ThRhH6 (P-6) by r2SCAN -> ρ 8.44 g/cc, cohesive energy 3.48 eV atom⁻¹, N(E<sub>F</sub>) 0.165 per eV per atom
KBeP (P63/mmc) by r2SCAN -> ρ 2.11 g/cc, cohesive energy 3.24 eV atom⁻¹
Ba<sub>3</sub>ZnON<sub>2</sub> (P4/mmm) by r2SCAN -> bulk modulus K 64 GPa
calcium iron oxide CaFe<sub>11</sub>O<sub>16</sub> (P1) by r²SCAN+U -> calculated E<sub>gap</sub> 0.6 eV
NaBaSeF (P4/nmm) by r2SCAN -> ρ 4.42 g/cc, formation energy ΔE<sub>cp</sub> relative to the most competing phases 38 meV/atom, cohesive energy 4.26 eV atom⁻¹
LaOI<sub>2</sub> (C2/m) by r²SCAN+rVV10 -> ρ 5.58 g/cc, cohesive energy 4.79 eV atom⁻¹
K4PbO3 (P21) by PBEsol -> magnetic moment per atom 0.0 μB/atom
Na2PdSe2 (Cmc21) by HSE06 -> calculated E<sub>gap</sub> 1.6 eV
Zr-Cd compound ZrCd (P4/nmm) by r2SCAN -> volume 22 Å3/atom
Cs-Pd-Au compound Cs<sub>4</sub>PdAu<sub>4</sub> (I4/mmm) by PBE -> ρ 6.71 g/cc, formation energy ΔE<sub>cp</sub> relative to the most competing phases 99 meV/atom, cohesive energy 2.27 eV atom⁻¹, N(E<sub>F</sub>) 0.02 per eV per atom
ordered RhPt<sub>2</sub>Ge<sub>0.5</sub>Si<sub>0.5</sub> (Cm), no spin by r2SCAN -> volume 15 Å3/atom
Cs2MnV2O6Cl2 (Cmm2) by r²SCAN+U -> volume 21 Å3/atom
cesium aluminum sulfide CsAlS<sub>2</sub> (P-43m) by r2SCAN -> ρ 2.49 g/cc, formation energy ΔE<sub>cp</sub> relative to the most competing phases 165 meV/atom, cohesive energy 3.94 eV atom⁻¹
BeAl2O4 (Fd-3m), compare: structure by PBEsol against the same structure -> relative energy ΔE<sub>PBEsol</sub> referenced to the lower-energy structure reported for the trial 51 meV/atom
CuSiB<sub>6</sub>S<sub>2</sub> (C2/m) by r²SCAN+rVV10 -> ΔE<sub>f</sub> -0.2 eV atom⁻¹
silver tungsten sulfide Ag<sub>2</sub>WS<sub>4</sub> (I-42m) by r2SCAN -> ρ 4.91 g/cc, formation energy ΔE<sub>cp</sub> relative to the most competing phases 63 meV/atom, cohesive energy 4.02 eV atom⁻¹